{"compound": "hexagonal Sc2Co3Al", "space_group": "P63/mmc", "method": "PBEsol", "average volume per atom [Å3/atom]": 13.7}